CCSD(T) with measured sublimation enthalpies and rev-vdW-DF2's formation energy of the solid gives the reaction MoBr4(g) + Si3H8(g) → MoSi2(s) + SiBr4(g) + 4 H2(g) a ΔH_rxn(298 K) of -5.36 eV.
ωB97M-V with measured sublimation enthalpies gives the reaction Rh(MeCp)(chd)(g) + 12 HCOOH(g) → Rh(s) + 24 CO(g) + 39/2 H2(g) (chd: 1,3-cyclohexadiene) (remark: this method missed its lab check) a ΔH_rxn(298 K) of 18.25 eV.
ωB97M-V with measured sublimation enthalpies and rev-vdW-DF2's formation energy of the solid gives the reaction 2 Ru(Me-amd)2(CO)2(g) + 6 SiH3Cl(g) → Ru2Si3(s) + 4 CH3NCCH2(g) + 3 SiCl2(g) + 4 HCN(g) + 4 CO(g) + 15 H2(g) (Me-amd: N,N'-dimethylacetamidinate) (remark: this method missed its lab check) a ΔH_rxn(298 K) of 14.31 eV.
CCSD(T) with measured sublimation enthalpies gives the reaction Cu(P(CH3)3)Cp(g) + 1/2 Al(C2H5)3(g) → Cu(s) + 1/2 Al(C2H5)2Cp(g) + 1/2 CpH(g) + P(CH3)3(g) + 1/2 C2H4(g) a ΔH_rxn(298 K) of 0.48 eV.
CCSD(T) with measured sublimation enthalpies and rev-vdW-DF2's formation energy of the solid predicts that the reaction Ni(CH2CHCH2)2(g) + 4 SiH2I2(g) → NiSi2(s) + 2 SiI4(g) + 2 CH3CHCH2(g) + 3 H2(g) has a ΔH_rxn(298 K) of -2.96 eV.
ωB97M(2) with measured sublimation enthalpies and rev-vdW-DF2's formation energy of the solid predicts that the reaction Co(acac)3(g) + 2 SiH2I2(g) → CoSi2(s) + 3 CH3CCH(g) + 6 CO(g) + 9/2 H2(g) + 4 HI(g) (acac: acetylacetonate) (remark: the same calculation in ωB97M-V missed its lab check) has a ΔH_rxn(298 K) of 12.60 eV.
ωB97M(2) with measured sublimation enthalpies and rev-vdW-DF2's formation energy of the solid gives the reaction Sc(Me-amd)Cp2(g) + 4 [Al(CH3)2Cl]2(g) → Al3Sc(s) + AlCp(g) + 4 Al(CH3)Cl2(g) + 19/2 C2H4(g) + 2 HCN(g) + 5 H2(g) (Me-amd: N,N'-dimethylacetamidinate) (remark: the same calculation in ωB97M-V missed its lab check) a ΔH_rxn(298 K) of 18.48 eV.
ωB97M(2) with measured sublimation enthalpies predicts that the reaction Co(tmeda)Cl2(g) + chd(g) → Co(s) + tmeda(g) + C6H6(g) + 2 HCl(g) (chd: 1,3-cyclohexadiene, tmeda: tetramethylethylenediamine) (remark: the same calculation in ωB97M-V missed its lab check) has a ΔH_rxn(298 K) of 1.30 eV.
ωB97M(2) with measured sublimation enthalpies predicts that the reaction MoOF4(g) + 5/3 CH3CH(CH3)OH(g) → Mo(s) + 3/2 CH3C(CH3)O(g) + 1/2 CO2(g) + 1/6 H2O(g) + 4 HF(g) (remark: the same calculation in ωB97M-V missed its lab check) has a ΔH_rxn(298 K) of 1.61 eV.
ωB97M-V with measured sublimation enthalpies and rev-vdW-DF2's formation energy of the solid predicts that the reaction Sc(N(CH3)2)3(g) + 3 SiH2I2(g) → ScSi(s) + 2 SiHI3(g) + 3 CH3NCH2(g) + 7/2 H2(g) (remark: this method missed its lab check) has a ΔH_rxn(298 K) of 2.10 eV.
ωB97M-V with measured sublimation enthalpies gives the reaction Ru(EtCp)(dmpd)(g) + 38/3 O3(g) → Ru(s) + 14 CO2(g) + 10 H2O(g) (dmpd: 2,4-dimethylpentadienyl) (remark: this method missed its lab check) a ΔH_rxn(298 K) of -105.92 eV.
ωB97M(2) with measured sublimation enthalpies and rev-vdW-DF2's formation energy of the solid predicts that the reaction 2 NiCp2(g) + 13/4 [AlH(CH3)2]2(g) → Ni2Al3(s) + 7/2 Al(CH3)3(g) + 4 CpH(g) + 5/2 CH4(g) (remark: the same calculation in ωB97M-V missed its lab check) has a ΔH_rxn(298 K) of -2.10 eV.
ωB97M(2) with measured sublimation enthalpies and rev-vdW-DF2's formation energy of the solid gives the reaction Ni(EtCp)2(g) + SiH4(g) → NiSi(s) + 2 cyclo[C(CHCH3)CHCHCHCH](g) + 3 H2(g) (remark: the same calculation in ωB97M-V missed its lab check) a ΔH_rxn(298 K) of 1.28 eV.
CCSD(T) with measured sublimation enthalpies and rev-vdW-DF2's formation energy of the solid gives the reaction 5 Ti(CH3)Cl3(g) + 18 SiH4(g) → Ti5Si3(s) + 15 SiH3Cl(g) + 11 H2(g) + 5 CH4(g) a ΔH_rxn(298 K) of -5.40 eV.
CCSD(T) with measured sublimation enthalpies gives the reaction W(CO)6(g) + 2 (CH3)2NNH2(g) → W(s) + 3 CH3NCH2(g) + 3 CO2(g) + HCN(g) a ΔH_rxn(298 K) of -0.28 eV.
ωB97M(2) with measured sublimation enthalpies and rev-vdW-DF2's formation energy of the solid predicts that the reaction of TiI4(g) with 2 SiHCl3(g) and 4 H2(g) to give TiSi2(s), 6 HCl(g) and 4 HI(g) (remark: the same calculation in ωB97M-V missed its lab check) has a ΔH_rxn(298 K) of 6.87 eV.
ωB97M-V with measured sublimation enthalpies and rev-vdW-DF2's formation energy of the solid gives the reaction Ru(CO)5(g) + 2 Al(C2H5)3(g) → RuAl2(s) + 6 C2H4(g) + 5 CO(g) + 3 H2(g) (remark: this method missed its lab check) a ΔH_rxn(298 K) of 4.46 eV.
ωB97M(2) with measured sublimation enthalpies and rev-vdW-DF2's formation energy of the solid predicts that the reaction Ni(acac)2(g) + 5 Al(CH3)3(g) + 2 H2(g) → NiAl3(s) + 2 AlH2(acac)(g) + 15 CH3(g) (acac: acetylacetonate) (remark: the same calculation in ωB97M-V missed its lab check) has a ΔH_rxn(298 K) of 22.27 eV.
ωB97M-V with measured sublimation enthalpies predicts that the reaction Ni(Me-amd)2(g) + 2 SiH(CH3)3(g) → Ni(s) + 2 [CH3][N]1[SiH]2[N]([CH3])[C]12[CH3](g) + 3 C2H6(g) (Me-amd: N,N'-dimethylacetamidinate) (remark: this method missed its lab check) has a ΔH_rxn(298 K) of 1.28 eV.
ωB97M(2) with measured sublimation enthalpies and rev-vdW-DF2's formation energy of the solid predicts that the reaction Cu(acac)2(g) + 3 Al(C2H5)3(g) → CuAl(s) + 2 Al(C2H5)2(acac)(g) + 5 C2H4(g) + 5/2 H2(g) (acac: acetylacetonate) (remark: the same calculation in ωB97M-V missed its lab check) has a ΔH_rxn(298 K) of -1.56 eV.
ωB97M(2) with measured sublimation enthalpies and rev-vdW-DF2's formation energy of the solid predicts that the reaction Cu(dmap)2(g) + [AlCl3]2(g) + 3 H2(g) → CuAl2(s) + Hdmap(g) + CH3N(CH3)CH2C(CH3)O(g) + 6 HCl(g) (Hdmap: 1-dimethylamino-2-propanol, dmap: 1-dimethylamino-2-propoxide) (remark: the same calculation in ωB97M-V missed its lab check) has a ΔH_rxn(298 K) of 6.63 eV.
ωB97M(2) with measured sublimation enthalpies predicts that the reaction Ti(CH3CH(CH3)O)4(g) → Ti(s) + 4 C2H2(g) + 4 CO(g) + 10 H2(g) (remark: the same calculation in ωB97M-V missed its lab check) has a ΔH_rxn(298 K) of 20.88 eV.
ωB97M-V with measured sublimation enthalpies gives the reaction Ir(C2H4)2(acac)(g) → Ir(s) + 13/4 C2H4(g) + 2 CO(g) + 1/2 CH4(g) (acac: acetylacetonate) (remark: this method missed its lab check) a ΔH_rxn(298 K) of 1.60 eV.
ωB97M(2) with measured sublimation enthalpies and rev-vdW-DF2's formation energy of the solid gives the reaction Ni(CO)4(g) + Al(CH3)3(g) → NiAl(s) + 3/2 C2H6(g) + 4 CO(g) (remark: the same calculation in ωB97M-V missed its lab check) a ΔH_rxn(298 K) of 2.00 eV.
ωB97M(2) with measured sublimation enthalpies and rev-vdW-DF2's formation energy of the solid gives the reaction 3 MoH2Cp2(g) + SiCl4(g) + 14 H2(g) → Mo3Si(s) + 15 C2H4(g) + 4 HCl(g) (remark: the same calculation in ωB97M-V missed its lab check) a ΔH_rxn(298 K) of 2.33 eV.
ωB97M(2) with measured sublimation enthalpies and rev-vdW-DF2's formation energy of the solid gives the reaction 5 MoCl5(g) + 3/2 Si2Cl6(g) + 17 H2(g) → Mo5Si3(s) + 34 HCl(g) (remark: the same calculation in ωB97M-V missed its lab check) a ΔH_rxn(298 K) of -0.08 eV.
CCSD(T) with measured sublimation enthalpies and rev-vdW-DF2's formation energy of the solid gives the reaction WOCl4(g) + 5/3 Si3H8(g) → WSi2(s) + 2 SiCl2(g) + SiO(g) + 20/3 H2(g) a ΔH_rxn(298 K) of -0.17 eV.
CCSD(T) with measured sublimation enthalpies and rev-vdW-DF2's formation energy of the solid predicts that the reaction 7 AlH3(N(CH3)3)(g) + 3 [CuI]3(g) → Cu9Al4(s) + 3 AlI3(g) + 7 N(CH3)3(g) + 21/2 H2(g) has a ΔH_rxn(298 K) of -6.04 eV.